| Compound | Space group | Case | Method | Result |
|---|---|---|---|---|
| titanium zinc aluminum carbide Ti6ZnAlC2 | P4/mmm, No. 123 | - | PBEsol | N(E) within ~0.2 eV of E_F 0.607 states/eV per atom |
| Cr2NbMoN4 | P3m1 | +1.5% biaxial strain in the (0001) plane | rSCAN | N(E) within ~0.2 eV of E_F 0.527 states/eV per atom; ΔE vs. the undeformed cell 8.528 meV/atom; half-trace of the in-plane stress tensor (compression negative) 9.826 GPa |